DFT results

According to rev-vdW-DF2, cyclo[CH2CH2CH2CH2CH2CH2CH2CH] adsorbed on Rh(111) has a shortest adsorbate-to-substrate C–Rh bond distance of 2.12 angstrom and a largest C-C bond length inside the adsorbate of 1.54 angstrom.